Simulation summary

bare tetragonal SrTiO3(001), SrO-ended, ordered monolayer of the phosphonic acid C12H27O3P (R-PO(OH)2 → RPO3H* + H*, R = dodecyl, H* on a surface anion), 2.2 × 10¹⁴ molecules/cm², 2 per cell by BEEF-vdW on rev-vdW-DF2 geometries (remark: this kind of calculation missed its lab check; such changes were mostly too negative; protons moved, so the layer isn't quite the equation's product; includes a rearrangement of the surface) -> change in work function on coating (the step in the vacuum level, with no band bending) 2.02 eV
step N2O* → NO* + N* on hfac-precovered Ir(111) (1.9 hfac/nm²), 1.61 nm² cell, hfac: hexafluoroacetylacetonate by RPBE//rev-vdW-DF2 (remark: not checked against measurements) -> reaction energy (each species adsorbed separately) -1.48 eV
C6H6 adsorbed on Si/Ti-terminated Ti5Si3(0001) by rev-vdW-DF2 (remark: this method missed its lab check on binding energies; the program warned about an electronic state) -> harmonic free energy of adsorption at 10 Pa (200 °C) -0.72 eV, harmonic free energy of adsorption at 10 Pa (300 °C) -0.46 eV, harmonic free energy of adsorption at 10 Pa (400 °C) -0.21 eV
bare TiC(100), ordered monolayer of the thiol C4H10S (R-SH → RS* + ½ H2, R = butyl), 5.36 molecules per nm², 1 per cell by rev-vdW-DF2 (remark: this kind of calculation missed its lab check; such changes were mostly too negative) -> change in work function on coating -2.12 eV
amorphous Al2O3 on monolayer MoS2, Mo atom (bonded to 5 S at 2.36 to 2.38 Å; 2.3 Å from the defect's centre; 3.0 Å into the monolayer MoS2 from the other interface) at an S vacancy (charge -1; spin moment 1 μB; 1.6 Å into the monolayer MoS2 from the interface) in a stack by HSE06 on HSE06+D3(BJ) geometries (remark: one small model of the interface) -> intrinsic-atomic-orbital (IAO) charge of Mo (ground state) 0.36 e
intergranular hydrogen diffusion along the Σ3(112)[1-10] symmetrical tilt boundary in fcc copper by DFT-r2SCAN (remark: this method missed its lab check) -> energy of the substitutional H above the most stable state of H there 0.59 eV, energy of the interstitial H above the most stable state of H there 0.00 eV
amorphous Ga-Zn-O with Ga:Zn = 2:1, O atom (bonded to 3 Ga; 3.08 Å from the defect) at interstitial H (charge -1; as H on metal; nearest metals Ga at 1.6 Å, Zn at 1.9 Å, Ga at 3.0 Å, Ga at 3.3 Å and Ga at 3.6 Å) by DFT-r2SCAN (remark: such values missed their lab check; a learned potential made the glass; usually not the lowest form at this charge; includes a lasting rearrangement of the glass) -> quadrupole coupling C_Q of ¹⁷O 6.83 MHz, field-gradient asymmetry η 0.49
amorphous In-Ga-Zn-O (In:Ga:Zn = 1:4:1), O atom (bonded to 2 Ga and 1 Zn; 3.94 Å from the defect) at an O vacancy (charge +2; the missing O was bonded to 1 In and 2 Ga; nearest metals Ga at 2.1 Å, In at 2.1 Å, Ga at 2.6 Å, Ga at 3.0 Å and In at 3.5 Å) by DFT-r2SCAN (remark: such values missed their lab check; a learned potential made the glass) -> quadrupole coupling C_Q of ¹⁷O 6.34 MHz, field-gradient asymmetry η 0.80
adsorbate-free Mo(110), Si atom (in C8H21N2Si; bonded to H and 2 N, and to 4 Mo of the surface) of reacted SiH2(NHtBu)2 (split into C8H21N2Si (on Mo) and H (on Mo)), surface concentration Γ = 0.65 nm⁻² by r2SCAN+rVV10 (remark: other products may be lower) -> bond length Si-H 1.67 Å, shortest bond length Si-N 1.80 Å, longest bond length Si-N 1.81 Å, shortest bond length Si-Mo (to the surface) 2.46 Å, longest bond length Si-Mo (to the surface) 2.86 Å, height above the adsorbate-free surface's top heavy atom 1.9 Å
SiBrCH3 on the Sc/Si-terminated ScSi(010) surface (c < a < b setting) by rev-vdW-DF2 (remark: some starts fell apart, so it may be short-lived) -> net Bader charge on the adsorbate -0.66 e, work function change on adsorption (one adsorbate per 1.16 nm²) 0.80 eV, highest harmonic wavenumber of the adsorbate 2978 cm-1
CH2C(O)CHC_ads → CH2CCHC_ads + O_ads on aluminum-terminated Ni2Al3(10-11) by optB88-vdW//rev-vdW-DF2 (remark: the same calculation in rev-vdW-DF2 missed its lab check) -> activation barrier from the adsorbed reactant 1.29 eV
GaSb (F-43m) at a substitutional Cd doping level of 5.5×10²⁰ cm⁻³ (Ga-site dopant fraction x = 3.12%), ordered doping with neutral centers, lattice parameters constrained to undoped r2SCAN+rVV10 values, excluding spin-orbit coupling by LAK on r2SCAN geometries (remark: not checked against measurements) -> number of free holes per dopant 1
VSi2 (vanadium disilicide) (P6222), C40-type structure, tensile axis [10-10], uniaxial stress state by RPBE -> true tensile stress (at 15% tensile strain) 23.5 GPa, true tensile stress (at 17.5% tensile strain) 23.3 GPa, true tensile stress (at 20% tensile strain) 21.8 GPa
hexagonal lanthanum oxide, substitutional Sb impurity at the La site (SbLa), charge -1, spin 1/2, about Cs symmetry, nucleus: La with 7 O at 2.34 to 2.77 Å, 4.03 Å from the atom with the most spin, mean of 2 alike by r2SCAN on HSE06 geometries (remark: this charge is never the stable one) -> net spin on the atom (in its Voronoi cell) 0.009 electrons
TiAl3 (titanium trialuminide) (I4/mmm), bound S–vacancy pair, with the vacancy on the Al site,, energetically preferred site on the Al sublattice by PBEsol on rescaled r2SCAN geometries (remark: not checked against measurements) -> log10 of the vacancies per host atom needed to trap half of the S (100 °C) -62.4, log10 of the vacancies per host atom needed to trap half of the S (400 °C) -35.0, log10 of the vacancies per host atom needed to trap half of the S (800 °C) -22.2
rearranged form of bare monoclinic HfO2(001), then modified (added HCl: 0.9 per nm²), recoil ejection of H from the surface, H recoil perpendicular to and away from the surface, outermost site, 1 H–O surface bond, cell area 1.06 nm², 0 K by DFT-r2SCAN -> length of its H-O bond to the surface (before the kick) 0.96 Å, Bader charge of the kicked H (before the kick) 0.68 e, mean Bader charge of the O bonded to it (before the kick) -1.35 e
dried amorphous SiO2, with strained, exposed Si and 1.4 free OH per nm², surface O atom (bonded to Si, and to Al of the adsorbate; 0.5 Å below the adsorbate-free surface's top heavy atom) beside the adsorbed product of the step O-H* + AlMe3 → O-AlMe2* + CH4, coverage 0.69 per nm² by r2SCAN ΔSCF on r2SCAN+rVV10 geometries (remark: its lab check passed, but had no case like this; one small patch, and a learned potential made the glass; the surface is metastable, as it has a lower form; the product may have lower forms) -> core-level O 1s binding energy (from the vacuum level of the adsorbate-free surface, calibrated to one measured line) 536.63 eV, core-level O 1s binding-energy shift (relative to the substrate's own line) -1.53 eV, initial-state part of the O 1s shift (relative to the substrate's own line) -1.45 eV, final-state (screening) part of the O 1s shift (relative to the substrate's own line) -0.08 eV
cubic indium oxide, substitutional Li impurity at the In site (LiIn), C2 In site, +1 charge, spin-polarized with 1 unpaired electron(s), phonon–carrier scattering neglected, defect density 1e20 cm⁻³ by HSE06 (partly with r2SCAN force constants) + T-matrix and Boltzmann transport (remark: the same calculation in r2SCAN missed its lab check on dopants that give free carriers; the defect's scattering is probably a little low; leaves out scattering by the defect's spin or reorientation; rough, as an atom is too loosely held to be harmonic) -> reduction of the lattice thermal conductivity at 300 K 22 %, added thermal resistivity at 300 K 22 m K/kW
V_Ga near the interface of Al2SiO5 with the (0001) face of GaN, GaN side of interface 2, the N-face (000-1) of GaN facing Al2SiO5, 4.1 Å in, 4 N neighbours by DFT-HSE06 (remark: one site in one model; the defect moves or rebonds away from this site) -> net spin moment (charge state +3) 0.00 μB, shortest distance across the vacancy, N-N (charge state +3) 1.52 Å
amorphous In-Ga-Zn oxide (In:Ga:Zn = 1:1:2), In atom (bonded to 4 O; 3.97 Å from the defect) at an O vacancy (charge 0; the missing O was bonded to 2 In and 1 Ga; nearest metals Ga at 1.5 Å, In at 1.7 Å, In at 2.2 Å, Ga at 3.3 Å and Ga at 3.5 Å) by LAK on r2SCAN geometries (remark: such values missed their lab check, which had only other elements; a learned potential made the glass) -> quadrupole coupling C_Q of ¹¹⁵In 269 MHz
hydroxylated wurtzite ZnO(10-10), with 3.0 terminal OH, 3.0 bridging OH and 3.0 H2O per nm², reaction O-H* + MoO2Cl2 → O-MoO2Cl* + HCl (first ligand exchange), in-plane supercell area of 1.34 nm² by HSE06-D3(BJ)//r2SCAN+rVV10 (remark: not checked against measurements; other bonds change too) -> reaction energy (from the separated reactants to the separated products) -0.64 eV, reaction energy (from the separated reactants to the adsorbed products, before desorption) -0.85 eV, desorption energy of the gaseous product 0.21 eV
clean GaSb(110) surface, reaction Te(C2H5)2(g) → TeC2H5* + C2H5* (dissociative adsorption; TeC2H5 goes to the Sb atom and C2H5 to the Ga atom) at two bonded surface atoms (bare Ga and bare Sb), A = 1.58 nm² per surface cell by transition-state theory on rev-vdW-DF2//r2SCAN+rVV10 (remark: r2SCAN+rVV10 missed its lab check on barriers) -> log10 of the rate constant of crossing the barrier in s⁻¹ (from the adsorbed state, 400 °C) 2.7, log10 of the rate constant of crossing the barrier in s⁻¹ (from the adsorbed state, 550 °C) 4.7, log10 of the rate constant of crossing the barrier in s⁻¹ (from the adsorbed state, 700 °C) 6.1
Y/H co-substituted tetragonal ZrO2 of space group P42/nmc, with Y on 3.12% of cation sites and H on 1.56% of anion sites, fully relaxed, single Zr31YO63H SQS by DFT-PBEsol (remark: the same calculation in r2SCAN+rVV10 missed its lab check) -> energy relative to the polar Pca21 phase 23.4 meV per formula unit
a shorted capacitor of polar (Pca21) ZrO2 (001) between W(110) electrodes, 8 cation planes thick, bcc W strained to fit the film, abrupt single-domain model, polarization counted from cubic fluorite, with 1 O added for each outermost cation at its top interface, polarized toward the top interface, at the interface that the polarization points toward by r2SCAN+rVV10 (remark: not checked against measurements) -> distance from the film's outermost cations to the electrode's first plane 2.74 Å, buckling of the electrode's first plane 0.50 Å, Bader charge of the nearer half of the electrode 7.31 e/nm², mean Bader charge of the film's outermost O -1.25 e, greatest height of the film's O beyond its outermost cations 1.37 Å
amorphous In-Zn-O with In:Zn = 5:1, Zn atom (bonded to 4 O; 3.41 Å from the defect) at an O vacancy holding one H (charge +1; as H on metal; the missing O was bonded to 4 In; nearest metals In at 2.0 Å, In at 2.4 Å, In at 2.4 Å, In at 2.9 Å and In at 3.4 Å) by DFT-r2SCAN (remark: not checked against measurements; a learned potential made the glass; without the cell's charged background, about 0.2 eV higher per unit of positive charge; with the core hole its sign may differ) -> initial-state Zn 1s binding-energy shift (relative to its element's mean in the defect-free film) 0.14 eV, initial-state Zn 1s binding-energy shift (relative to the same atom without the defect) 0.11 eV
aqueous-phase reaction of H3PO4 with SiH3–NHSiH3 (hydrogen-rich nitride or polysilazane cluster model) that breaks the Si–N bond, 3 extra explicit H2O, [etchant] = 1 M, associative pathway by ωB97M-V/SMD//B3LYP-D4 (remark: this method missed its lab check; no saddle was found, so a constrained structure stands in for it) -> electronic energy of the first transition state relative to the separated reactants (Si-O forms) -20.8 kJ/mol
amorphous InGaZnO4 surface model (OH coverage = 6.9 nm⁻²), band of the W-F stretch of F bonded to W (the highest in wavenumber of 3 such; one mode per cell) at the reacting site before the step O-WF5* + H2O → O-WF4(OH)* + HF (earlier: WF6 binds at O-H and loses F as HF), in-plane cell area of 1.2 nm² by r2SCAN+rVV10 (remark: such values missed their lab check in r2SCAN+rVV10; one small patch, and a learned potential made the glass) -> harmonic wavenumber 685 cm-1, harmonic wavenumber with D in place of H 686 cm-1
reaction Ni(EtCp)2* → Ni(cyclo[C(CHCH3)CHCHCHCH])(EtCp)* + H* on Al/Ni-terminated NiAl(110) by harmonic transition-state theory on RPBE//rev-vdW-DF2 (remark: an adsorbate's ring lies on the surface, and has nearly left its metal) -> log10 of the backward rate constant in s⁻¹ (300 °C, per site at unit coverages) 12.5
rutile germanium dioxide, substitutional Bi impurity at the Ge site (BiGe), each chemical potential set to the energy per atom of the pure element by r2SCAN with HSE06 band edges (remark: not checked against measurements) -> formation energy with Fermi level in mid gap 4.14 eV, most stable charge with Fermi level in mid gap 1 e
(10-14) surface of CoCl2 with one extra CoCl2 unit, ligand transfer Cl* + H(Me2amd) → Me2amd* + HCl (Me2amd = N,N'-dimethylacetamidinate), which hands Me2amd to the added Co atom (originally bonded to 4 Cl), surface area of 1.49 nm² per cell by r2SCAN+rVV10 -> length of the new N-Co bond in the product 2.08 Å
gaseous V(NMe2)4, name: tetrakis(dimethylamido)vanadium by G0W0@ωB97X-D3(BJ)//ωB97X-D3(BJ) (remark: not checked against measurements) -> binding energy of occupied level 1 (counted from the highest, with levels of like energy grouped) 7.2 eV, binding energy of occupied level 2 (counted from the highest, with levels of like energy grouped) 7.7 eV, binding energy of occupied level 3 (counted from the highest, with levels of like energy grouped) 8.1 eV, binding energy of occupied level 4 (counted from the highest, with levels of like energy grouped) 9.0 eV, binding energy of occupied level 5 (counted from the highest, with levels of like energy grouped) 10.9 eV, binding energy of occupied level 6 (counted from the highest, with levels of like energy grouped) 11.0 eV
AlGa3P4 (P-43m), substitutional N impurity at the P site (NP), ordered alloy, chemical potentials referenced to the elemental phases by rev-vdW-DF2 with HSE06 band edges (remark: not checked against measurements) -> formation energy with Fermi level in mid gap 0.48 eV, most stable charge with Fermi level in mid gap 0.00 e